DFT results

r2SCAN+rVV10 predicts that a neutral vacancy on the In sublattice in CuAu-I ordered As₂GaIn (remark: unsure) has a change of the net moment by a vacancy of 0.00 μB.
r2SCAN meta-GGA gives the hexagonal B₃Pd₇(21-30) surface (space group P6₃mc, #186) (remark: on (21−30), O next to B, H to Pd) a barrier to splitting gaseous H2O in r2SCAN of 0.19 eV, a barrier to splitting adsorbed H2O in r2SCAN of 0.74 eV, a transition-state energy for splitting H2O in r2SCAN of 0.195 eV and an energy of H2O's fragments side by side in r2SCAN of -1.24 eV.
r2SCAN+rVV10 predicts that monoclinic Ag₂CdSe₂SnTe₂ (space group C2, #5) has a volume of 30.4 Å³/atom.
r2SCAN meta-GGA predicts that monoclinic AlGa₂Te₃ (space group C2/m, #12) has an electronic permittivity by r2SCAN of 7.28.
r2SCAN meta-GGA predicts that Li2Si3O7 (space group Pbcm) has a bulk modulus of 75 GPa.
In the lab, Y2O2S (P-3m1) shows a density of 4.9 g/cm³ (Tb-activated phosphor). r2SCAN meta-GGA gives hexagonal Y2O2S (space group P-3m1) a density of 4.89 g/cm³, an energy above competing phases of -105 meV/atom and a cohesive energy of 6.89 eV/atom.
r2SCAN meta-GGA predicts that monoclinic Al₁₂O₂₄Se₂Sr₇W (space group Cm, #8) (remark: the magnetic order is undecided) has a net moment of 0.09 μB/atom.
HSE06 hybrid DFT gives Bi2SeS2 (space group Pnma) a computed least direct gap of 1.61 eV and a computed band gap with spin-orbit coupling of 1.14 eV.